First-principles data

compound  space group  case  method  remark  principal ⁹¹Zr hyperfine value (smallest in size) [MHz]  principal ⁹¹Zr hyperfine value (middle in size) [MHz]  principal ⁹¹Zr hyperfine value (largest in size) [MHz]
monoclinic ZrO$_2$  -  C-Cl pair (CO–ClO), charge -2, spin 1/2, on the O site with 4 Zr at a mean 2.21 Å and the O site with 3 Zr at a mean 2.09 Å, about C1 symmetry, nucleus: Zr with 7 O at 2.06 to 2.29 Å, 5.55 Å from the atom with the most spin  HSE06 hybrid DFT  hardly checked against measurements for such a metal; much of the isotropic part may be the PAW potential's error; the isotropic part is numerically unsure by about 3 MHz; the orbital term is left out, and may be large; the isotropic part lacks core polarization  -4.64  -5.45  -5.78
ordered Hf$_{0.5}$Zr$_{0.5}$O$_2$  Pc, monoclinic  N-N pair (NO–NO), polar orthorhombic phase, Hf and Zr in alternate (001) planes, charge -1, spin 1/2, on the O site with 2 Hf and 1 Zr at a mean 2.11 Å and the O site with 2 Hf and 2 Zr at a mean 2.19 Å, about C1 symmetry, nucleus: Zr with 5 O at 2.06 to 2.29 Å and 2 N at 2.09 to 2.21 Å, 2.21 Å from the atom with the most spin  HSE06 hybrid DFT  this charge is never the stable one; the isotropic part is numerically unsure by about 3 MHz; the isotropic part lacks core polarization  13.6  14.1  14.5